Simulation summary

* interstitial F in non-crystalline Ga-Zn oxide of metal ratio Ga:Zn = 5:1, fluoride site in the -1 state, F bound to 2 Ga (1.93, 2.18 Å), EF at the CB edge, ref. ½F2: HSE (remark: a learned potential made the glass; not checked against measurements; one site in one model) E^f (q = -1) -3.50 eV
* the gas-phase dissociation ZnMe(OAc)⁻ → Zn(OAc) + CH3⁻: ωB97M-V//ωB97X-D3(BJ) (remark: not checked against measurements; the ion is at best metastable) E_diss at 0 K 3.07 eV
* wurtzite GaN [P63mc], Ta on Ga's site, net spin 0 μB at charge +2 and 1 μB at charge +1: DD-r2SCAN (remark: such values missed their lab check) full width at half maximum of the emission band at 0 K for hole capture at charge +1 0.44 eV
* native oxide of tungsten, modeled as amorphous WO3 with 4.1 OH per nm², bis(ethylcyclopentadienyl)ruthenium adsorbed on a full inhibitor layer of (dimethylamino)trimethylsilane (bound by SiMe3(NMe2) + H* → SiC3H9* + C2H7N; 2.7 per nm²), less one molecule per cell,, surface cell area 1.46 nm²: transition-state theory on HSE06-D3(BJ)//r2SCAN+rVV10 (remark: not checked against measurements; one patch of a glass that a learned potential made; with estimated vibrations) Arrhenius desorption activation energy of the intact molecule at 250 °C 0.90 eV, lg(k_des/s⁻¹), molecular desorption, T = 150 °C 7.5, lg(k_des/s⁻¹), molecular desorption, T = 250 °C 9.6, lg(k_des/s⁻¹), molecular desorption, T = 350 °C 10.9
* HF2⁻ attack on SiCl3-Cl in water leading to Si–Cl cleavage, associative pathway, 3 additional explicit waters, etchant concentration 1 mol/L: PBE0-D3(BJ)/SMD//B3LYP-D4 (remark: this method missed its lab check) ΔGRC relative to isolated reactants (T = 25 °C) 36.8 kJ mol⁻¹, ΔG‡(TS1) vs. separated reactants (Si–F formation, 25 °C) 51.9 kJ mol⁻¹, relative Gibbs energy of the intermediate adduct (25 °C, separated reactants taken as zero) -17.8 kJ mol⁻¹, Gibbs free energy change ΔG on going from the separated reactants to the second TS (Si–Cl scission) at 25 °C -5.3 kJ mol⁻¹, ΔGPC relative to isolated reactants (T = 25 °C) -72.8 kJ mol⁻¹
* a-InGaZnO4 (cooling rate 3 K/ps), Ga atom (bonded to 4 O; 3.73 Å from the defect) at interstitial H (charge -1; as a hydroxyl; nearest metals Ga at 2.4 Å, Ga at 2.4 Å, In at 2.6 Å, In at 2.7 Å and In at 2.9 Å): r²SCAN (remark: such values missed their lab check; a learned potential made the glass; metals trap two of the electrons, and in HSE06 such forms are almost never as stable as charge +1; the sign means little, as η is near 1) ⁷¹Ga quadrupole coupling C_Q (eQV_zz/h) -18.4 MHz, quadrupolar asymmetry parameter ηQ 0.96
* α-cristobalite SiO2(101) with 4.9 Q³ silanols/nm², Hf atom (in C7H12HfN; bonded to H, N and 5 C, and to O of the surface) of the adsorbed product of the step O-Hf(C5H5)(NMe2)2* + H2 → O-HfH(C5H5)(NMe2)* + HNMe2 (earlier: HfCp(NMe2)3 binds at O-H and loses NMe2 as HNMe2), areal coverage of 0.61 per square nanometer: PBEsol ΔSCF on r2SCAN+rVV10 geometries (remark: not checked against measurements; the product may have lower forms; less sure for a transition metal in a compound) Hf 4f7/2 XPS chemical shift relative to hafnium bonded to 3 N and 5 C in gaseous cyclopentadienyl tris(dimethylamino)hafnium 1.10 eV
* bare W(110), inhibitor layer of aniline (bound by aniline → C6H6N* + ½ H2), 1.48 nm² cell, 0.7 molecules per nm²: r2SCAN+rVV10 mean N-W bond length to the surface 2.18 Å, mean C-W bond length to the surface 2.41 Å, Bader charge of the largest adsorbed moiety of a molecule, averaged over the molecules -1.64 e, change in cell dipole moment relative to the uninhibited surface, positive with the positive end outward 0.66 e Å
* amorphous indium gallium oxide with an atomic In:Ga ratio of 1:5, O atom (bonded to 1 In and 2 Ga; 3.34 Å from the defect) at an O vacancy (charge +2; the missing O was bonded to 3 Ga; nearest metals Ga at 2.1 Å, Ga at 2.6 Å, Ga at 2.7 Å, Ga at 3.1 Å and Ga at 3.4 Å): r²SCAN (remark: such values missed their lab check; a learned potential made the glass; includes a lasting rearrangement of the glass) ¹⁷O quadrupolar coupling constant C_Q 4.83 MHz, quadrupolar asymmetry parameter ηQ 0.18
* reaction RhCl(PF3)2* + B* → Rh(PF3)2* + BCl* on the Rh(211) surface: RPBE//rev-vdW-DF2 (remark: this method puts whole depositions too far uphill; a bond is so stretched that an adsorbate may be little more than its pieces) ΔE_rxn (species adsorbed separately) -0.24 eV
* hydroxylated (-111) surface of monoclinic HfO2 with 2.3 terminal and 2.3 bridging OH groups per nm², surface Hf atom (bonded to 6 O, and to N of the adsorbate; 1.5 Å below the adsorbate-free surface's top heavy atom) beside the adsorbed product of the step O-Hf(NEt2)3* + H2O → O-Hf(NEt2)2(OH)* + HNEt2 (earlier: Hf(NEt2)4 binds at O-H and loses NEt2 as HNEt2), areal coverage of 0.76 per square nanometer: r2SCAN+rVV10 (remark: the product may have lower forms) length of the shortest hafnium–oxygen bond 2.03 Å, distance from Hf to its farthest bonded O neighbor 2.20 Å, r(Hf_surf–N_ads) 2.46 Å
* e + NCl → N+ + Cl- + e (ion-pair production, gas phase): B2GP-PLYP-D3(BJ)//ωB97X-D3(BJ) (remark: not checked against measurements) 0 K thermochemical threshold energy 13.64 eV
* Cl substituting for Mo at the coincidence interface of tetragonal MoSi2(110) with Ti(0001), one solute atom per 0.71 nm², matched at 4:9 surface cells, rotated by 0.1°, Ti strained by 2.8% and 2.5%: GGA-PBEsol (remark: the same calculation in r2SCAN missed its lab check; an idealized interface, with no sites tried inside the Ti; the conductor would break within itself first) Rice-Wang strengthening energy per solute atom (positive = strengthening, negative = embrittling), solute remaining on the MoSi2 surface -2.16 eV
* B2 NiAl [Pm-3m], hafnium-on-aluminum substitution: GGA-PBEsol (remark: not checked against measurements) ΔE^f (hydrostatic, ΔV/V0 = -1.5%) 146 meV, ΔE^f (hydrostatic, ΔV/V0 = +1.5%) -139 meV, formation energy relative to the unstrained crystal at -2% biaxial strain in the (001) plane 155 meV, formation energy relative to the unstrained crystal at +2% biaxial strain in the (001) plane -104 meV, change in defect formation energy at -1% strain under uniaxial stress along [100] 22 meV, change in defect formation energy at +1% strain under uniaxial stress along [100] -18 meV
* zinc-blende SiGe, germanium self-interstitial, an ordered alloy, charge +1, spin 1/2, about Cs symmetry, nucleus: Si with 4 Ge at 2.40 to 2.51 Å and 1 Si at 2.44 Å, 2.44 Å from the atom with the most spin, mean of 2 alike: r2SCAN on HSE06 geometries (remark: this charge is never the stable one; the isotropic part lacks core polarization) A_iso(²⁹Si) -47.6 MHz, silicon-29 dipolar hyperfine coupling constant (A∥ − A_iso)/2 -1.70 MHz
* an O vacancy near the interface of amorphous Al2O3 on amorphous InGaZn4O7, 0.4 Å into the amorphous Al2O3 from interface 2, at a site bonded to 2 Al + 1 In: HISS (remark: one site in one model; shallow levels aren't counted; a nearby site is lower; a lower state of another sort isn't counted; includes a wider rearrangement of the stack; a lower structure may be missing) only stable charge state within the gap of amorphous InGaZn4O7 2 e
* gaseous SiCl2(NH2)⁻, singlet, anion of: amidodichlorosilicon: ωB97X-D3(BJ) zero-point energy 0.776 eV, lowest harmonic vibrational wavenumber 146 1/cm, highest harmonic frequency ω_max 3626 1/cm
* clean (0001) facet of Ru, (cyclopentadienyl)tris(dimethylamido)hafnium adsorbed on a full inhibitor layer of HCOOH (bound by HCOOH → CHO2* + ½ H2; 7.6 per nm²), less one molecule per cell,, 1.57 nm² supercell, gas pressure 10 Pa: transition-state theory on rev-vdW-DF2//r2SCAN+rVV10 (remark: not checked against measurements; with estimated vibrations) common logarithm of the fraction of sites occupied by the intact molecule at equilibrium at 250 °C, disregarding reactions -7.6
* a-InGaZnO (In:Ga:Zn = 2:1:1), Zn atom (bonded to 5 O; to 4 O without the defect; 2.35 Å from the defect) at interstitial H (charge +1; as a hydroxyl; nearest metals Zn at 2.3 Å, Ga at 2.4 Å, Zn at 2.9 Å, Zn at 3.0 Å and In at 3.0 Å): HSE06 on r2SCAN geometries (remark: such values missed their lab check; a learned potential made the glass; the structure isn't a minimum in HSE06) C_Q (e²qQ/h) of ⁶⁷Zn 16.1 MHz
* amorphous Si3N4 film surface with NH2 and NH site densities of 4.3 and 4.3 nm⁻², respectively, tricarbonyl(trimethylenemethane)ruthenium adsorbed on a full inhibitor layer of butanoic acid (bound by nPrCOOH + NH2* → C4H7O2* + NH3; 4.3 per nm²), surface cell area 1.16 nm²: rev-vdW-DF2//r2SCAN+rVV10 (remark: not checked against measurements; one patch of a glass that a learned potential made; the slab has a lower form) energy change on adsorption of the intact molecule (negative if bound) -0.51 eV
* CH2NH2* on Si-terminated t-WSi2(112): optB88-vdW//rev-vdW-DF2 (remark: the same calculation in rev-vdW-DF2 missed its lab check) E_f [CH4(g)/NH3(g)/H2(g) reference] 0.29 eV
* gas-phase reaction AlH3(NMe3) + HF → AlH2F(NMe3) + H2: transition-state theory on ωB97M(2)//PBE0-D3(BJ) (remark: not checked against measurements; the reactants first form a complex; the barrier from the reactants' complex may be much higher) decadic logarithm of the rate per molecule (s⁻¹) at T = 200 °C with 100 Pa of the co-reactant 2.8, decadic logarithm of the rate per molecule (s⁻¹) at T = 300 °C with 100 Pa of the co-reactant 2.8, decadic logarithm of the rate per molecule (s⁻¹) at T = 400 °C with 100 Pa of the co-reactant 2.9
* B3-type AlN with In at 8.33% cation-site occupancy, no applied stress, one SQS realization with cell contents Al44In4N48: HSE06 on r2SCAN+rVV10 geometries (remark: not checked against measurements) relative energy (wurtzite phase = 0) 44.3 meV per formula unit
* Mn at the coincidence interface of Cu(111) with two sheets of graphene, solute coverage of one atom per 0.66 nm², surface unit cells matched 12:13, relative rotation 16.1°, -1.5% and -1.5% strain on graphene: rev-vdW-DF2 (remark: not checked against measurements; an idealized interface, with no sites tried inside the graphene) energy change on moving the solute from a substitutional site in bulk Cu to the most stable segregation site 0.09 eV
* a-InGaZnO (In:Ga:Zn = 1:3:2), O vacancy holding one H (charge 0; as H on metal; the missing O was bonded to 2 Ga and 1 Zn; nearest metals Zn at 1.4 Å, Ga at 1.9 Å, Ga at 2.3 Å, Zn at 3.1 Å and Zn at 3.7 Å): LAK on r2SCAN geometries (remark: not checked against measurements; a learned potential made the glass; this form is never the stable one in HSE06) standard deviation of the full EPR spectrum due to In, Ga and H hyperfine splittings 55.9 mT, RMS field spread σB of the whole In, Ga and H EPR hyperfine pattern about its center of gravity (largest single-nucleus contribution excluded) 3.9 mT, spin delocalization (participation ratio, fraction of the ~170-atom cell) 0.045
* aqueous equilibrium [CeF5]²⁻ + H2O ⇌ [CeF5(OH)]³⁻ + H⁺: ωB97M-V/SMD//B3LYP-D4 with no outer waters and a literature proton hydration energy (remark: this method missed its lab check; the method's mean absolute error on like measurements is 4.1 log units) pK_a at 25 °C 18.1, standard Gibbs energy of reaction (ΔrG°) at 25 °C 103.4 kJ mol⁻¹
* h-BN-like GaN with 33.3% Dy substitution on the cation sublattice, layers constrained to be planar, no applied stress, one SQS realization with cell contents Ga32Dy16N48: r2SCAN+rVV10 (remark: not checked against measurements) unit-cell dimension a 3.536 Å, c 4.826 Å
* α-Al2O3 [R-3c], Nb on Al's site, charge -1, 3 unpaired electrons, no free-carrier scattering, 1e20 defects/cm³, averaged over directions: PBEsol (partly with r2SCAN force constants) + T-matrix and Boltzmann transport (remark: the same calculation in r2SCAN missed its lab check on dopants that give free carriers; the defect's scattering is probably a little low; leaves out scattering by the defect's spin or reorientation) thermal conductivity (lattice part, 200 K) 41.4 W/m-K, thermal conductivity (lattice part, 400 K) 19.6 W/m-K, thermal conductivity (lattice part, 600 K) 13.5 W/m-K
* the reaction Nb(CH3)2* → Nb(CH3)* + CH3* on Si-terminated NbSi2(10-12): harmonic transition-state theory on optB88-vdW//rev-vdW-DF2 (remark: the same calculation in rev-vdW-DF2 missed its lab check on barriers) log10 of the backward rate constant in site⁻¹ s⁻¹ at 300 °C and unit coverages 7.5
* wurtzite Al0.67Sc0.33N with Zn on 8.33% of the cation sites and Hf on 8.33% of the cation sites, stress-free, one quasi-random Al24Sc16Hf4Zn4N48 cell, single domain: HSE (remark: the same calculation in r2SCAN+rVV10 missed its lab check; uncertain, as one strain is very soft; functionals disagree widely) piezoelectric charge coefficient (d33) 46.3 pm/V
* Al(CH3)Cl2 surface species on an Al3Ta(110) slab with aluminum termination: detailed balance with unit sticking on rev-vdW-DF2 (remark: this method missed its lab check on binding energies) log10 of the desorption rate constant in s⁻¹ at 200 °C -3.6, log10 of the desorption rate constant in s⁻¹ at 300 °C 0.0, log10 of the desorption rate constant in s⁻¹ at 400 °C 2.5
* 4H-SiC, manganese-on-silicon substitution, 4H polytype, charge -1, spin 2, on the quasi-cubic site of Si, about Cs symmetry, nucleus: Si with 4 C at 1.83 to 1.90 Å, 3.09 Å from the atom with the most spin, mean of 2 alike, the lower in isotropic coupling's size of 2 such: r2SCAN on HSE06 geometries local spin population from Voronoi analysis 0.021 electrons